Simulation summary

[r²SCAN+rVV10//rev-vdW-DF2] atomic O adsorbed on Si-terminated NbSi2(10-12) (remark: the same calculation in rev-vdW-DF2 missed its lab check; the surface itself rearranges): formation energy referenced to gas-phase H2O and H2 = -1.47 eV
[HISS] interstitial C near the interface of SiO2 on the polar faces of 4H-SiC, 4.2 Å into the 4H-SiC from interface 1, the Si face, (0001), of 4H-SiC against SiO2, bonded to 1 C + 2 Si at charge +2, bonded to 1 C + 3 Si at charge -2, Fermi level at the VBM of 4H-SiC, against graphite (remark: one site in one model; its depth differs with its charge; not checked against measurements): E_form(q = -1) = 9.14 eV, E_form(q = -2) = 12.86 eV
[RPBE//rev-vdW-DF2] PO adsorbate on Pt(111) (remark: the same calculation in rev-vdW-DF2 missed its lab check): energy of formation from H2O(g), PH3(g) and H2(g) = -1.71 eV
[HSE06] nitrogen incorporated in place of oxygen in the amorphous Ga2O3 network, at an O site originally bonded to Ga at 1.86 Å, Ga at 1.94 Å, Ga at 2.05 Å, Ga at 2.08 Å, Fermi level at the conduction band minimum, against ½N2 and ½O2 (remark: a learned potential made the glass; not checked against measurements, and a related check on crystals missed; a single hole may be bound too weakly; one site in one model): E_form, charge state 0 = 4.72 eV
[optB88-vdW//rev-vdW-DF2] CH3CCCCH3 on the Al/Ni-terminated (110) surface of NiAl (remark: the same calculation in rev-vdW-DF2 missed its lab check): formation energy referenced to gas-phase CH4 and H2 = 5.31 eV
[r²SCAN+rVV10//rev-vdW-DF2] CHCHCH adsorbed on Co(0001) (remark: the same calculation in rev-vdW-DF2 missed its lab check): formation energy referenced to gas-phase CH4 and H2 = 3.33 eV
[optB88-vdW//rev-vdW-DF2] NH2NH adsorbed on Ir(111) precovered with 1.9 acac per nm², 1.61 nm² cell, acac: acetylacetonate (remark: the same calculation in rev-vdW-DF2 missed its lab check on clean surfaces): formation energy referenced to gas-phase NH3 and H2 = 0.73 eV
[optB88-vdW//rev-vdW-DF2] NH2NH adsorbed on Rh(111) precovered with 1.3 acac per nm², 1.57 nm² cell, acac: acetylacetonate (remark: the same calculation in rev-vdW-DF2 missed its lab check on clean surfaces): formation energy referenced to gas-phase NH3 and H2 = 0.40 eV